Calculated properties

formula; symmetry; system; theory; remark; γ_surf [J/m2]
full-Heusler SnTiNi2 (110); -; no spin; r²SCAN; -; 1.59
Ta2Si; Fddd; (011) surface; r²SCAN; -; 2.69
intermetallic LuPdIn (10-11); No. 189; -; r²SCAN; -; 1.29
Ti9C2N4; P-3c1; (0001) surface; r²SCAN; -; 2.79
CdSiAsP (102); No. 24; -; r²SCAN+rVV10; -; 0.87
Mg2SnN; P63/mmc; (0001) surface; r²SCAN; -; 0.77
CdIn2SnAs4; I-42m; (103) surface; RPBE; -; 0.41
AlNbO4; Pbcn; (111) surface; r²SCAN; -; 1.20
CoNiAs2; P-3m1; (10-11) surface; r²SCAN; -; 1.02
MgFeCrO4 (magnesium iron chromium oxide); No. 74; (001) face; r²SCAN+U; may be polar; 1.64
AgTe5 (silver telluride); No. 63; (110) face; r²SCAN; perhaps lowered by a distortion; 0.20
AgZnGaTe3; Cm; (51-2) surface; r²SCAN+rVV10; -; 0.41
InAsS4 (211); No. 82; -; r²SCAN+rVV10; -; 0.41
MgCu2SiSe4 (010); No. 31; -; r²SCAN+rVV10; -; 0.34
Sc6Ru7Al16; Fm-3m; (311) surface; GGA-PBEsol; -; 1.95
intermetallic EuAu2Hg (100); No. 63; -; r²SCAN; -; 0.63